At the r2SCAN ΔSCF on r2SCAN+rVV10 geometries level, an N atom (in a molecule with no bond to the surface; bonded to N and C; accepting an H bond from O) of intact adsorbed benzotriazole on a-SiO$_{2}$ (4.1 OH/nm²) (coverage 0.69 × 10¹⁴ cm⁻²) (remark: not checked against measurements; one small patch, and a learned potential made the glass; the surface is metastable, as it has a lower form) shows a core-level N 1s binding-energy shift (relative to N bonded to N and C in gaseous benzotriazole) of 0.30 eV, an initial-state part of the N 1s shift (relative to N bonded to N and C in gaseous benzotriazole) of 1.17 eV and a final-state (screening) part of the N 1s shift (relative to N bonded to N and C in gaseous benzotriazole) of -0.87 eV.